According to DFT-PBEsol, InAlO3 in Pm-3m (at the lattice parameters of LaAlO3) has a density of states within about 0.2 eV of the Fermi energy of 0.336 states/eV per atom.
At the DFT (r2SCAN) level, Pd3PtGe4 in Pm shows a lowest zone-centre optic mode frequency (negative when imaginary) of 76.08 cm^-1.
According to WC, Sc2C (discandium carbide) in P-3m1 ((0001) plane strained biaxially by +0.5%) has a density of states within about 0.2 eV of the Fermi energy of 0.933 states/eV per atom, a mean carrier speed at the Fermi energy of 2.097 10⁵ m/s, a strain energy of 0.723 meV per atom and a mean in-plane stress (negative in compression) of 1.217 GPa.
At the hybrid DFT (HSE06) level, MgMoN2 in P63/mmc (under uniaxial strain of +2% in the [0001] direction, other dimensions fixed) shows a computed bandgap of 1.38 eV.